Mn2Rh3Pt3 (space group Pmmm) by r2SCAN+SOC → orbital moments (spins along c, Mn) 0.032 μB, orbital moments (spins along a, Mn) 0.032 μB